Simulation summary

When Li_Sb in orthorhombic antimony selenide (Pnma) (Wyckoff 4c, CN = 6 (Se), d_avg = 2.95 Å) is calculated with r2SCAN+rVV10, the dNN(Li–Se) at q = 0 is 2.60 Å, the displacement of Li from the lattice site in charge state 0 is 0.44 Å, the dNN(Li–Se) at q = -2 is 2.61 Å and the displacement of Li from the lattice site in charge state -2 is 0.53 Å. When Li_Pb in clausthalite (lead selenide) is calculated with DD-RSH-CAM, the dNN(Li–Se) at q = -1 is 2.93 Å and the displacement of Li from the lattice site in charge state -1 is 0.05 Å.